Computed values

| compound | space group | system | theory | remark | result |
|---|---|---|---|---|---|
| TiN(111) with a complete O monolayer at the would-be N positions and 1/3 ML of H bound to O | - | surface Ti atom (bonded to 3 O, and to 2 F of the adsorbate; 1.0 Å above the adsorbate-free surface's top heavy atom) beside reacted F2 (split into 2 × F (on Ti)), adsorbed at a surface density of 1.08 × 10¹⁴ per cm² | PBEsol ΔSCF on r²SCAN+rVV10 geometries | its lab check passed, but had no case like this; an idealized termination; its calibration, in a metal, may not carry over; other products may be lower | Ti 2p3/2 core-level binding energy relative to EF (calibrated against one experimental peak) 456.32 eV |
| fluorine-doped silicate glass (SiOF) with 7 at% F (Si₃₆F₈O₆₈ supercell) | - | reaction Si-F + NH3 → Si-NH2 + HF of one molecule with one Si-F bond, at one 1.58 Å bond picked for a low product, with the attacked Si bonded to 1 F and 3 O, and the leaving F to 1 Si, with the molecule beside it, before it reacts | r²SCAN+rVV10 | the glass is a bond-switching model | distance of the departing fluorine atom from the attacked silicon atom 1.68 Å; Si–N distance (attacked atom to the molecule's N) 1.90 Å; N(molecule)–H(transferred) distance 1.02 Å; separation between the departing fluorine and the hydrogen being transferred 2.24 Å |
| gas-phase dissociation RhMe(CO)3⁻ → RhMe(CO)2⁻ + CO | - | - | ωB97M-V//ωB97X-D3(BJ) | not checked against measurements | D(0 K) 1.02 eV |
| anion dissociation (FeOF⁻ → FeF⁻ + O, gas phase) | - | - | ωB97M-V//ωB97X-D3(BJ) | not checked against measurements; unsure, as CCSD(T) disagrees | D(0 K) 5.24 eV |
| one Ta atom on a free-standing 1H-MoS₂ sheet with an O impurity on one S site of the upper surface | - | - | rev-vdW-DF2 on r²SCAN+rVV10 geometries | the same calculation in r2SCAN+rVV10 missed its lab check; a lower state that displaces an atom of the sheet isn't counted | maximum binding energy over all sites, relative to the free atom (positive = bound) 4.86 eV; energy of the most strongly bound site measured from the adatom state on the pristine sheet -1.69 eV |
| aqueous cleavage of the Si-F bond of SiF3-F by HO2⁻ (keeping its O-O bond) | - | 3 additional explicit H₂O, etchant at 1 mol L⁻¹, associative reaction path | DLPNO-CCSD(T)/CBS//B3LYP-D4 plus ωB97M-V/SMD solvation | this method missed its lab check | Δ‡G at 25 °C (greatest increase from the reactants or any preceding local minimum, counting those off the path) 76.5 kJ/mol; log10 of the per-bond transition state theory rate in s⁻¹ at 25 °C in 1 M etchant -0.6 |
| SiH₂Cl₂* on acac-precovered NiSi(111) (mixed Ni–Si termination, 1.9 acac ligands/nm²) | - | 1.54 nm² cell, acac: acetylacetonate | RPBE//rev-vdW-DF2 | the same calculation in rev-vdW-DF2 missed its lab check on clean surfaces; the clean surface's cell may differ in width; it binds differently on the clean surface | change in adsorption energy relative to the clean surface (positive = weaker binding) 0.34 eV |
| gaseous TiPh(OMe)3 | - | - | PBE0-D3(BJ) | - | total dipole moment 2.02 D; E(HOMO) -6.84 eV; theoretical ΔE_HOMO-LUMO 5.80 eV; ZPVE 564.9 kJ/mol; standard molar entropy at 298 K 575 J/(mol K); harmonic IR peak position of the most intense band 1204 1/cm |
| free pair of neutral silicon and manganese atoms | - | most stable electronic state found, plus sign indicates excess positive charge on the Mn side | scalar-relativistic r²SCAN | - | dipole at 0.15 Å internuclear separation -1.95 D; dipole at 0.2 Å internuclear separation -2.52 D; dipole at 0.25 Å internuclear separation -3.10 D; dipole at 0.3 Å internuclear separation 2.00 D; dipole at 0.35 Å internuclear separation 1.96 D; dipole at 0.4 Å internuclear separation 1.80 D |
| surface reaction cyclo[C(CH(CH₂)₂)CHCC(CH₃)(O)CHCH](a) → cyclo[C(CH(CH₂)₂)CCHC(CH₃)(O)CCH](a) + H(a) on the Ru(101̄5) facet | - | - | optB88-vdW//rev-vdW-DF2 | not checked against measurements | ΔE_rxn (species adsorbed separately) 0.21 eV |
| the reaction Si2H6* → 2 SiH3* on Si-terminated C54-TiSi2(111) precovered with 4.4 CH3CH(CH3)O per nm² | - | 1.36 nm² cell | harmonic transition-state theory on rev-vdW-DF2 | this method missed its lab check on clean surfaces' barriers; the surface itself rearranges; an adsorbed state may be short-lived; the layer has a lower arrangement that the search missed; counts from the reactant's rearranged layer; the top may be too high, as its layer is in a higher form than the reactant's; the search may have missed a lower arrangement of the layer; only an estimate, as no saddle converged | log₁₀(k_−1/s⁻¹), reverse step, per site with θ = 1 for each reacting adsorbate, T = 300 °C 8.4 |
| low-density amorphous structure of InGaZnO₄ at 5.24 grams per cubic centimetre | - | O atom (bonded to 2 In and 2 Zn at 1.93 to 2.28 Å), defect-free, melt-quenched sample 3 | DFT-r2SCAN | such values missed their lab check; a learned potential made the glass | ¹⁷O quadrupolar coupling constant C_Q -2.28 MHz; electric field gradient asymmetry parameter 0.56 |
| wurtzite CdS | P6₃mc | P replacing S (P_S), optimal growth conditions for doping, P at -0.24 eV and S at -1.53 eV on a chemical-potential scale where the pure elements are 0 | r²SCAN+rVV10 with HSE06 band edges | an unsure finite-size correction; not checked against measurements | E_f(q = +4, EF = E_VBM) 0.67 eV |
| polar orthorhombic (Pca21) HfO₂ | - | (101) layer strained biaxially by -3%, no domain walls, long axis as 1 and polarization direction as 3, fluorite taken as the nonpolar reference | DFT-PBEsol | not checked against measurements | d33,eff of a clamped film along the film normal -6.35 pm/V |
| amorphous Si₃N₄ with 4.3×10¹⁴ cm⁻² NH₂ and 4.3×10¹⁴ cm⁻² NH | - | reaction [C4H10O3Si]H* + HfCp(NMe2)3 → [C4H10O3Si]Hf(C5H5)(NMe2)2* + HNMe2 (HfCp(NMe2)3 = (cyclopentadienyl)tris(dimethylamido)hafnium) at a full inhibitor layer of butyltrihydroxysilane (bound by Si(nBu)(OH)3 + NH2* → SiC4H11O3* + NH3; 3.4 per nm²), lateral cell area: 1.16 nm² | optB88-vdW//r²SCAN+rVV10 | not checked against measurements; its edge-sharing tetrahedra may be unusually reactive; one patch of a glass that a learned potential made; the separated products may be too high; the slab has a lower form | ΔE, separated reactants → separated products -0.80 eV |
| fluorinated β-Ga₂O₃(010) with 11.6 F/nm² | - | reaction Ga* + F* + SiI4(g) → GaI* + SiFI3(g) at a top Ga atom (originally bonded to 3 F and 2 O), lateral cell area of 1.37 nm² | HSE06-D3(BJ)//r²SCAN+rVV10 | not checked against measurements; the surface is metastable, as it has a lower form | reaction energy of the ligand uptake step -1.38 eV |
| gaseous Al(OEt) | - | name: ethoxoaluminium | ωB97M-V without VV10//ωB97X-D3(BJ) | - | permanent electric dipole moment 0.93 D |
| zinc oxide ZnO | - | Br replacing O (Br_O), defect charge of +1 | DFT-r2SCAN | such values missed their lab check | mean O 1s BE shift vs. defect-free bulk in the initial-state approximation (3 atoms 3.3 Å from the defect centre, lower-valued of 2 groups at this distance) 0.41 eV; average initial-state O 1s core-level shift (CLS, binding-energy scale) from pristine bulk for 8 atoms in the shell 3.3 Å from the defect center, higher in value of the shell's 2 environments 0.48 eV |
| shorted BaTiO₃-based FeCAP (P4mm phase, (001) orientation) with V(001) electrodes | - | 16 cation planes thick, ending in TiO2 below and BaO above, bcc V strained to fit the film, abrupt single-domain model, polarized away from the top interface, reached by spontaneous reversal from the opposite polarity | r²SCAN+rVV10 | not checked against measurements; the electrode is strained by up to 5.9% | perpendicular strain ε⊥ at the centre of the film, measured from bulk with the same in-plane lattice 0.3 % |
| gas-phase reaction P(NiPr2)3 → P(NiPr2)2 + NiPr2 | - | - | PBE0-D3(BJ) | - | length of the P-N bond to the dissociating ligand before dissociation 1.710 Å; total WMBO to the leaving ligand 0.90; relaxed force constant of the bond that breaks 341 N/m; q_Bader(LG), reactant (LG = leaving group) -0.71 e; ΔE_elec for dissociation into unrelaxed fragments 295 kJ/mol |
| the reaction NHN* → NH* + N* on Hf/N-terminated HfN(100) | - | - | RPBE//rev-vdW-DF2 | the program warned about an electronic state; only an estimate, as no saddle converged | activation energy from the adsorbed reactant 1.23 eV |
| non-crystalline Ga-Zn oxide of metal composition Ga:Zn = 5:1 | - | O atom (neighbours Ga at 1.83 Å (which has 4 O), Ga at 1.97 Å (5 O), Zn at 2.00 Å (3 O); 3.5 Å from the defect) at an O vacancy holding one H (charge 0; as H on metal; the missing O was bonded to 3 Ga; nearest metals Ga at 1.8 Å, Ga at 1.9 Å, Ga at 2.8 Å, Ga at 2.9 Å and Zn at 3.4 Å) | DFT-r2SCAN | a learned potential made the glass; the structure isn't a minimum in HSE06; this form is never the stable one in HSE06 | spin-up minus spin-down s-electron count in the atomic PAW sphere 0.003 electrons; α minus β p-electron population in the atom's PAW sphere 0.028 electrons |
| hexagonal La₂O₃ | P3̄m1 | Mo interstitial defect (Moᵢ) | r²SCAN with HSE06 band edges | a lower state may be missing; less sure for a partly filled d or f shell; r2SCAN misplaces the host's 4f levels; an unsure finite-size correction; the host's gap may be too narrow | (6+/4+) charge transition level above the VBM 1.80 eV; (6+/4+) charge transition level below the CBM 3.49 eV; (4+/3+) charge transition level above the VBM 2.22 eV; (4+/3+) charge transition level below the CBM 3.06 eV |
| amorphous SiO₂ with 4.1×10¹⁴ OH/cm² | - | reaction [CH3O3S]* + Hf(NMe2)4 → NMe2* + [CH3O3S]Hf(NMe2)3 (Hf(NMe2)4 = tetrakis(dimethylamido)hafnium) at a full inhibitor layer of methanesulfonic acid (bound by MeSO3H + OH* → CH3SO3* + H2O; 3.4 per nm²), 1.45 nm² supercell, gas pressure 10 Pa | transition-state theory on HSE06-D3(BJ)//r²SCAN+rVV10 | not checked against measurements; an unconfirmed saddle; one patch of a glass that a learned potential made; the slab has a lower form; with estimated vibrations | kB T² d ln k/dT for the reaction from the adsorbed state at 250 °C 0.87 eV; log10 of the rate constant from the adsorbed state in s⁻¹ at 250 °C 4.8; log10 of the rate constant of the reverse reaction in s⁻¹ at 250 °C -1.7; lg of the reactive collision probability at the surface at 250 °C -9.8 |